Simulation summary

4H-SiC (P63mc), In on Si's site, 4H polytype, charge 0, spin 1/2, on the hexagonal site of Si, about C1 symmetry, nucleus: C with 4 Si at 1.88 to 1.89 Å, 6.39 Å from the atom with the most spin
functional: r²SCAN on HSE06 geometries
remark: in a test radical the isotropic part was over 25% off the all-electron value
¹³C isotropic hyperfine parameter a$_{iso}$: 13.3 MHz
¹³C anisotropic hyperfine parameter b (A∥ = a + 2b): 8.54 MHz